With PBEsol+DMFT, we obtain for VMnCoPt (Pmmm) a max. long-lived d moment (PM state) of 1.543 μ_B, a maximum equal-time d-shell moment of 2.481 μ_B and a quasiparticle mass enhancement of 2.724. Calculations on HfTiGe2O8 (I-4, no. 82) ((001) in-plane biaxial strain of -1.6%) with HSE06 hybrid DFT yield a theoretical band gap of 4.4 eV.